Calculations on a Hf atom (bonded to 6 O at 1.99 to 2.24 Å; 2.1 Å from the defect's centre; 1.1 Å into the monoclinic HfO2 from the interface) at an O vacancy (charge +2; 0.6 Å into the amorphous SiO2 from the interface) in a stack of amorphous SiO₂ with a monoclinic HfO₂(001) overlayer with PBEsol ΔSCF on HSE06 geometries (remark: atoms' shifts narrowly missed their lab check; one small model of the interface; the frozen core made Hf's shifts 21% too large in test molecules) yield a core-level Hf 4f binding-energy shift (relative to the same atom without the defect) of 0.87 eV, an initial-state part of the Hf 4f shift (relative to the same atom without the defect) of 0.92 eV and a final-state (screening) part of the Hf 4f shift (relative to the same atom without the defect) of -0.05 eV.